GeTiO4 (Cc), -2% biaxial strain in the (100) plane by HSE12 (remark: without LO-TO splitting) → highest optical phonon frequency at Γ 1057 cm⁻¹
BaLaCa2Pt (P4/mmm) by PET-OMat-S (machine-learned potential) → elastic constant C44 11.24 GPa, Poisson's ratio νH in the Hill approximation 0.303, isotropic aggregate VP 3.113 km/s, speed of sound (shear waves, polycrystal) 1.656 km/s, θD from elastic constants 162.2 K